chalcopyrite ZnSiN2
functional: DD-RSH-CAM
calculated E_gap: 5.37 eV

In2Al5P7 (I-4m2), on the lattice of In2Al5As7
functional: rMS-RPBEl
calculated E_gap: 1.86 eV

8H-ZnS (P63mc), at 6 GPa
functional: r²SCAN
calculated E_gap: 3.03 eV
observed: ZnS (8H, P63mc) at ambient pressure: band gap = 3.83 eV

CsPS3 (Immm)
functional: B1WC
calculated E_gap: 3.12 eV